First-principles data

Cu10GaAl6 (P-31m) by DFT-r2SCAN → reflectivity at 450 nm 66 %, reflectivity at 550 nm 63 %, reflectivity at 633 nm 61 %, reflectivity at 650 nm 61 %
Sc2InAl5 (Amm2) by DFT-r2SCAN → reflectivity at 450 nm 61 %, reflectivity at 550 nm 58 %, reflectivity at 633 nm 61 %, reflectivity at 650 nm 61 %
Sr<sub>3</sub>Ga<sub>4</sub> (#63) by DFT-r2SCAN → reflectivity at 450 nm 52 %, reflectivity at 550 nm 59 %, reflectivity at 633 nm 60 %, reflectivity at 650 nm 60 %
ordered Sr<sub>0.5</sub>Ca<sub>0.5</sub>GaSi (#194) by DFT-r2SCAN → reflectivity at 450 nm 45 %, reflectivity at 550 nm 40 %, reflectivity at 633 nm 32 %, reflectivity at 650 nm 30 %
Ti<sub>2</sub>Co<sub>2</sub>Ir<sub>2</sub>ZnIn (#115) by DFT-r2SCAN → reflectivity at 450 nm 54 %, reflectivity at 550 nm 53 %, reflectivity at 633 nm 50 %, reflectivity at 650 nm 49 %
HfZrCSb (#186) by DFT-r2SCAN → reflectivity at 450 nm 44 %, reflectivity at 550 nm 51 %, reflectivity at 633 nm 59 %, reflectivity at 650 nm 59 %
Cu<sub>2</sub>InTe<sub>3</sub> (#44) by r2SCAN+rVV10 → reflectivity at 450 nm 26 %, reflectivity at 550 nm 29 %, reflectivity at 633 nm 25 %, reflectivity at 650 nm 23 %
LaCoAsN (#129) by DFT-r2SCAN → reflectivity at 450 nm 36 %, reflectivity at 550 nm 35 %, reflectivity at 633 nm 31 %, reflectivity at 650 nm 30 %
AuGeS (#31) by DFT-r2SCAN → reflectivity at 450 nm 47 %, reflectivity at 550 nm 43 %, reflectivity at 633 nm 44 %, reflectivity at 650 nm 44 %
Na<sub>5</sub>CeO<sub>4</sub> (#12) by r2SCAN+U → reflectivity at 450 nm 7 %, reflectivity at 550 nm 15 %, reflectivity at 633 nm 13 %, reflectivity at 650 nm 13 %
TiPdCu<sub>2</sub> (#59) by DFT-r2SCAN → reflectivity at 450 nm 49 %, reflectivity at 550 nm 52 %, reflectivity at 633 nm 56 %, reflectivity at 650 nm 56 %
ZrPd6Sb (P4/mmm) by DFT-r2SCAN → reflectivity at 450 nm 59 %, reflectivity at 550 nm 58 %, reflectivity at 633 nm 54 %, reflectivity at 650 nm 54 %
PaPt<sub>5</sub> (#216) by DFT-r2SCAN → reflectivity at 450 nm 63 %, reflectivity at 550 nm 62 %, reflectivity at 633 nm 66 %, reflectivity at 650 nm 66 %
Sr<sub>2</sub>Pd<sub>3</sub>GaGe<sub>4</sub> (#115) by DFT-r2SCAN → reflectivity at 450 nm 45 %, reflectivity at 550 nm 57 %, reflectivity at 633 nm 61 %, reflectivity at 650 nm 61 %
Rh<sub>4</sub>IrPt<sub>7</sub> (#164) by DFT-r2SCAN → reflectivity at 450 nm 76 %, reflectivity at 550 nm 80 %, reflectivity at 633 nm 80 %, reflectivity at 650 nm 81 %
Y<sub>3</sub>Mg<sub>2</sub>Cu<sub>7</sub> (#166) by DFT-r2SCAN → reflectivity at 450 nm 47 %, reflectivity at 550 nm 61 %, reflectivity at 633 nm 67 %, reflectivity at 650 nm 68 %
Sc<sub>2</sub>Ni<sub>3</sub> (#71) by DFT-r2SCAN → reflectivity at 450 nm 55 %, reflectivity at 550 nm 56 %, reflectivity at 633 nm 59 %, reflectivity at 650 nm 59 %
Ti<sub>4</sub>VCo<sub>5</sub> (#123) by DFT-r2SCAN → reflectivity at 450 nm 55 %, reflectivity at 550 nm 50 %, reflectivity at 633 nm 49 %, reflectivity at 650 nm 49 %
BaAu<sub>2</sub>Al<sub>2</sub> (#139) by DFT-r2SCAN → reflectivity at 450 nm 47 %, reflectivity at 550 nm 69 %, reflectivity at 633 nm 69 %, reflectivity at 650 nm 69 %
V<sub>2</sub>MoB<sub>6</sub> (#191) by DFT-r2SCAN → reflectivity at 450 nm 49 %, reflectivity at 550 nm 56 %, reflectivity at 633 nm 70 %, reflectivity at 650 nm 73 %
Sr<sub>2</sub>MgIn<sub>3</sub>Al<sub>4</sub> (#115) by DFT-r2SCAN → reflectivity at 450 nm 62 %, reflectivity at 550 nm 58 %, reflectivity at 633 nm 62 %, reflectivity at 650 nm 61 %
Y3Al3Si2 (Cmcm) by DFT-r2SCAN → reflectivity at 450 nm 51 %, reflectivity at 550 nm 51 %, reflectivity at 633 nm 53 %, reflectivity at 650 nm 52 %
ZrNb (#59) by DFT-r2SCAN → reflectivity at 450 nm 54 %, reflectivity at 550 nm 56 %, reflectivity at 633 nm 61 %, reflectivity at 650 nm 63 %
GdYbAg<sub>2</sub> (#225) by DFT-r2SCAN → reflectivity at 450 nm 49 %, reflectivity at 550 nm 42 %, reflectivity at 633 nm 60 %, reflectivity at 650 nm 63 %
SrIn<sub>3</sub> (#194) by DFT-r2SCAN → reflectivity at 450 nm 63 %, reflectivity at 550 nm 71 %, reflectivity at 633 nm 73 %, reflectivity at 650 nm 73 %
Ti<sub>8</sub>C<sub>2</sub>N (#12) by DFT-r2SCAN → reflectivity at 450 nm 45 %, reflectivity at 550 nm 50 %, reflectivity at 633 nm 50 %, reflectivity at 650 nm 50 %
RbPtPb2 (Cmcm) by DFT-r2SCAN → reflectivity at 450 nm 42 %, reflectivity at 550 nm 45 %, reflectivity at 633 nm 44 %, reflectivity at 650 nm 44 %
LaMgAgSn<sub>2</sub> (#119) by DFT-r2SCAN → reflectivity at 450 nm 51 %, reflectivity at 550 nm 52 %, reflectivity at 633 nm 50 %, reflectivity at 650 nm 50 %
LiMgCd<sub>6</sub> (#187) by DFT-r2SCAN → reflectivity at 450 nm 84 %, reflectivity at 550 nm 81 %, reflectivity at 633 nm 83 %, reflectivity at 650 nm 84 %
CsCl-type FeRh by DFT-r2SCAN → reflectivity at 450 nm 59 %, reflectivity at 550 nm 56 %, reflectivity at 633 nm 56 %, reflectivity at 650 nm 57 %
Ag5In6 (C2/m) by DFT-r2SCAN → reflectivity at 450 nm 81 %, reflectivity at 550 nm 81 %, reflectivity at 633 nm 85 %, reflectivity at 650 nm 85 %
SrRhAuGa<sub>2</sub> (#129) by DFT-r2SCAN → reflectivity at 450 nm 55 %, reflectivity at 550 nm 66 %, reflectivity at 633 nm 64 %, reflectivity at 650 nm 63 %